## rhombohedral MoB2
r²SCAN results
DOS near EF (about ±0.2 eV): 0.302 states/eV per atom